formula & space group & case & theory & remark & electron effective mass m* [m₀] & lab value \\
\hline
Cr2ZnO4 & I41/amd, tetragonal & (001) in-plane biaxial strain of +0.75% & PBEsol & - & 0.88 & - \\
Zr2LaKO6 & Pmm2, orthorhombic & - & PBE & - & 0.83 & - \\
Sc2BiAlO6 & R32, rhombohedral & - & r2SCAN & - & 0.95 & - \\
Te3MoO12 & P4 & on the lattice of W3MoO12 & PBEsol & doubtful & 0.62 & - \\
GaScO3 & R3m & - & PBEsol & - & 0.28 & - \\
cubic TaKO3 & - & (111) in-plane biaxial strain of +2.4% & PBE & doubtful: the result may have an error that comes from the set-up or the analysis & 0.42 & unstrained TaKO3 (perovskite, Pm-3m): electron mass 0.8 m_e (density-of-states, Seebeck coefficient) \\
Ca2AsH & P-6m2, hexagonal & at a pressure of 6 GPa & r2SCAN & - & 1.31 & - \\
LuSbO4 & P21212 & - & PBE & - & 0.34 & - \\
SnHfPb2O6 & P4/mmm, tetragonal & - & PBEsol & - & 0.28 & - \\
Zn2SSe & P-4m2, tetragonal & (001) in-plane biaxial strain of +1% & PBEsol & - & 0.12 & - \\
Al4SbAs3 & P-43m & - & PBE+D3 & - & 0.15 & - \\
ZnCdSeTe & Pmm2 & -2% uniaxial strain along [010] & PBE+D4 & - & 0.07 & - \\
Al7As3Sb4 & Cm, monoclinic & - & r2SCAN & - & 0.36 & - \\
Ge3Si3N8 & Pm, monoclinic & +2% axial strain along [001] at fixed cross-section & PBE & - & 0.35 & - \\
Ga4SeS3 & P-6m2, hexagonal & - & rev-vdW-DF2 & - & 0.16 & - \\
spinel CdY2Se4 & Fd-3m & - & PBEsol & - & 0.14 & - \\
NiPS3 & C2/m & -1% biaxial strain in the (001) plane & rev-vdW-DF2 & doubtful & 1.07 & - \\
willemite-II Si3N4 & - & under +2.25% shear between [001] and [110] & LDA & doubtful & 0.62 & Si3N4 (amorphous): electron mass 0.5 m_e (film, approximate value) \\
CdHgCa2S4 & P3m1 & - & PBE+D3 & - & 0.16 & - \\
AlGa4In2As7 & Imm2, orthorhombic & - & PBE & doubtful: the gap is so narrow that the bands may be inverted & 0.02 & - \\
HfZrGe2O8 & I-4 & -1.5% biaxial strain in the (001) plane & PBE & - & 0.82 & - \\
HfSi2O6 & C222, orthorhombic & - & AM05 & - & 0.58 & - \\
HfPbLi2Se4 & Pmm2, orthorhombic & - & PBEsol & doubtful & 0.41 & - \\
PbSnZr2O6 & P4/mmm & - & PBE & doubtful & 0.26 & - \\